First-principles data

| crystal | symmetry | case | functional | γ_surf [J/m2] |
|---|---|---|---|---|
| orthorhombic Ba3Sr2Ca(100) surface | Cmmm, orthorhombic | d_slab = 13.3 Å | DFT-PBEsol | 0.39 |